Calculations on BaLa2Te4 (Pnma) with r2SCAN+rVV10 yield a centre of gravity of the occupied Te 5s states with respect to the top of the valence band of -10.11 eV, a Te 5p orbital occupancy per atom of 4.8 and a centre of gravity of the occupied Te 5p states with respect to the top of the valence band of -1.77 eV.